DFT results

Q: What does LAK ΔSCF on r2SCAN geometries give for an O atom (neighbours Ga at 1.93 Å (which has 4 O), Zn at 2.00 Å (4 O), Zn at 2.00 Å (4 O), In at 2.51 Å (5 O); 2.87 Å from the defect) at an O vacancy (charge +2; the missing O was bonded to 1 In and 2 Zn; nearest metals In at 2.3 Å, Zn at 2.6 Å, Zn at 2.9 Å, Zn at 2.9 Å and Zn at 3.1 Å) in amorphous multicomponent oxide with In, Ga and Zn cations in a mole ratio of 1:3:6 (remark: not checked against measurements; a learned potential made the glass; without the cell's charged background, about 0.2 eV higher per unit of positive charge)?
A: The oxygen 1s core-level binding energy minus its mean value in the film without defects is 0.35 eV.

Task: estimate the ωB97X-D3(BJ) result for gaseous MoOCl(NMe2)⁻ (doublet, anion of: chloro(dimethylamido)oxomolybdenum).
Answer: vibrational zero-point energy 2.307 eV

Task: estimate the HSE06 on r2SCAN geometries result for an O atom (bonded to 1 In and 2 Ga; 2.67 Å from the defect) at an O vacancy holding one H (charge -1; as H on metal; the missing O was bonded to 2 Ga and 1 Zn; nearest metals In at 1.8 Å, Zn at 2.1 Å, Ga at 2.7 Å, In at 3.0 Å and Ga at 3.1 Å) in amorphous In-Ga-Zn oxide (In:Ga:Zn = 1:1:2) (remark: such values missed their lab check; a learned potential made the glass; it may ionize in a larger cell; metals trap two of the electrons, and in HSE06 such forms are almost never as stable as charge +1).
Answer: C_Q(¹⁷O) 6.03 MHz

Q: What does DFT (r2SCAN) give for wurtzite AlN with Hf on 2.08% of the cation sites and C on 2.08% of the anion sites (zero stress, one Al47HfCN47 special quasirandom structure (SQS)) (remark: not checked against measurements)?
A: The lattice constant a is 3.125 Å and the lattice parameter c is 4.973 Å.